## C14H20O4 (P-1)
r²SCAN+rVV10 results
electron effective mass at 3° from [110]: 4.2 m_e
electron effective mass at 3° from [1−10]: 12 m_e

## Ba3ZnRuIrO9 (P-3m1)
r²SCAN results
EFG tensor eigenvalue Vzz for Ru: -0.85 ×10²¹ V/m²
asymmetry parameter of the electric field gradient at Ru: 0.32
magnitude of CQ(Ru): 9.40 MHz
position of the highest-frequency peak in the ruthenium NQR spectrum: 2.77 MHz

## Hf4N3S (P63/mmc)
r²SCAN results
hyperbolic window width: 0.00 eV
interband ε2 averaged over 800–2500 nm: 41

## BaScSe2 (R-3m)
r²SCAN+rVV10 results
real part of the dielectric constant at a wavelength of 633 nm: 1.6
Im(ε) at 633 nm: 1.2

## YAu4Sn2 (R-3m)
r²SCAN results
hyperbolic window width: 0.00 eV
interband ε2 averaged over 800–2500 nm: 53

## CH3O3 (P21/c)
r²SCAN+rVV10 results
per-atom electron population of the occupied C(2p) states: 1.9
DOS-weighted average of E − E_VBM over occupied C 2p states: -6.31 eV
per-atom electron population of the occupied H(1s) states: 0.4
DOS-weighted average of E − E_VBM over occupied H 1s states: -7.08 eV
per-atom electron population of the occupied O(2p) states: 4.8
DOS-weighted average of E − E_VBM over occupied O 2p states: -3.57 eV

## ScTiRh4Al2 (P4/mmm)
r²SCAN results
DOS(EF): 0.48 per eV per atom

## La4AuO7 (C2/m)
r²SCAN results
remark: metallic, and in good metals electrons carry most of the heat
Pugh's ratio B/G: 2.39
longitudinal elastic wave velocity (vl): 4.94 km s⁻¹
transverse elastic wave velocity vt: 2.56 km s⁻¹
average speed of sound: 2.87 km s⁻¹
Debye temperature: 340 K
κ_min: 0.89 W/(m·K)

## NbCo3B2 (P6/mmm)
r²SCAN results
stiffness matrix element C11: 513 GPa
stiffness matrix element C12: 131 GPa
stiffness matrix element C13: 220 GPa
stiffness matrix element C33: 468 GPa
stiffness matrix element C44: 201 GPa

## erbium disilicide (Cmcm)
r²SCAN results
interband ε2 averaged over 800–2500 nm: 22

## Ba2Ag5Al4Ge (Amm2)
r²SCAN results
average Bader volume of Ba: 28.5 Å3
average Bader volume of Ag: 26.5 Å3
average Bader volume of Al: 12.8 Å3
average Bader volume of Ge: 25.9 Å3

## Cr2MnRu (Pmmm)
r²SCAN results
wavelength of the reflectance dip: 550 nm
dip reflectivity R_dip: 52 %

## CaOs4Si2 (Cmmm)
r²SCAN results
volume-specific absorption cross-section σ_abs/V of a small sphere in H₂O (400–700 nm): 5.8 μm²/μm³
volume-specific absorption cross-section σ_abs/V of a small sphere in H₂O (700–1350 nm): 1.8 μm²/μm³

## lanthanum nickel carbide (Cc)
r²SCAN results
EFG tensor eigenvalue Vzz for La: 5.34 ×10²¹ V/m²
asymmetry parameter of the electric field gradient at La: 0.52
magnitude of CQ(La): 26.6 MHz
position of the highest-frequency peak in the lanthanum NQR spectrum: 5.54 MHz
EFG tensor eigenvalue Vzz for Ni: -1.56 ×10²¹ V/m²
asymmetry parameter of the electric field gradient at Ni: 0.92

## Rb2Cd3O4 (C2/c)
r²SCAN results
average Bader volume of Rb: 25.7 Å3
average Bader volume of Cd: 17.6 Å3
average Bader volume of O: 16.3 Å3

## MgPt2 (Pnma)
r²SCAN results
EFG tensor eigenvalue Vzz for Mg: -0.67 ×10²¹ V/m²
asymmetry parameter of the electric field gradient at Mg: 0.43
magnitude of CQ(Mg): 3.25 MHz
position of the highest-frequency peak in the magnesium NQR spectrum: 0.942 MHz

## CsGdSe2 (R-3m)
r²SCAN+rVV10 shifted to the HSE06 gap results
refractive index for 589 nm light polarised normal to the c axis: 2.49
n (E ∥ c, λ = 589 nm): 2.37

## TiTaCo2 (Fm-3m)
r²SCAN results
interband imaginary permittivity ε″ at 0.5 eV: 42
interband imaginary permittivity ε″ at 0.75 eV: 29
interband imaginary permittivity ε″ at 1 eV: 20
interband imaginary permittivity ε″ at 1.25 eV: 15
interband imaginary permittivity ε″ at 1.5 eV: 15
interband imaginary permittivity ε″ at 2 eV: 18

## Rb2CaCe2S6 (C2/m)
HSE results
calculated direct gap Eg^dir: 2.57 eV
calculated fundamental gap including spin–orbit effects: 2.39 eV

## La2Ni3ZnAs4 (P-4m2)
r²SCAN results
real part of the dielectric constant at a wavelength of 633 nm: 5.3
Im(ε) at 633 nm: 18

## Ti3CoNi2 (P-3m1)
r²SCAN results
density ρ: 6.59 g/cm^3

## CuIr5S8 (F-43m)
r²SCAN results
real part of the dielectric constant at a wavelength of 633 nm: 8.1
Im(ε) at 633 nm: 9.2

## Ba3Mg2Bi2Sb2 (C2/m)
r²SCAN+rVV10 results
average Bader volume of Ba: 30.1 Å3
average Bader volume of Mg: 8.7 Å3
average Bader volume of Bi: 59.5 Å3
average Bader volume of Sb: 48.5 Å3

## Nb2Fe3Ge (P63/mmc)
r²SCAN results
d ln M/d ln V: 1.65
modulus of hydrostatic compression: 170 GPa

## BaBi(SeO3)2Cl (Cmc21)
r²SCAN shifted to the HSE06 gap results
real part of the refractive index for E ∥ a at 589 nm: 2.09
refractive index at 589 nm for light polarized along b: 2.03
n (E ∥ c, λ = 589 nm): 2.02

## Ba2AgZn3Bi4 (P-4m2)
r²SCAN+rVV10 results
heat of formation: -0.46 eV/atom

## Y6Ni13Al4 (Im-3m)
r²SCAN results
Drude plasma frequency: 2.72 eV
root-mean-square Fermi velocity: 3.69 ×10⁵ m/s
interconnect figure of merit ρλ: 25.5 ×10⁻¹⁶ Ω m²

## Rb2SrThO4 (P2/m)
r²SCAN results
energy separation ΔE to the next valence band: 0.27 eV

## YbBi2O4Br (P4/mmm)
r²SCAN results
me*: 32.00 m_e

## Li3CmTe3 (R-3)
r²SCAN+rVV10 results
E_hull: 25 meV per atom
E_coh: 3.66 eV/atom
density ρ: 5.50 g/cm^3
total magnetization: 0.00 μB per formula unit
SOC-corrected formation energy: -1.283 eV/atom

## CuMnTiS4 (Imma)
r²SCAN results
magnitude of CQ(Mn): 12.5 MHz
position of the highest-frequency peak in the manganese NQR spectrum: 3.73 MHz
EFG tensor eigenvalue Vzz for Ti: -1.67 ×10²¹ V/m²
asymmetry parameter of the electric field gradient at Ti: 0.97
magnitude of CQ(Ti): 9.97 MHz
position of the highest-frequency peak in the titanium NQR spectrum: 1.92 MHz

## Ta2WS6 (C2/m)
r²SCAN+rVV10 results
EFG tensor eigenvalue Vzz for Ta: -13.8 ×10²¹ V/m²
asymmetry parameter of the electric field gradient at Ta: 0.26
magnitude of CQ(Ta): 1058 MHz
position of the highest-frequency peak in the tantalum NQR spectrum: 225 MHz
EFG tensor eigenvalue Vzz for W: -19.7 ×10²¹ V/m²
asymmetry parameter of the electric field gradient at W: 0.39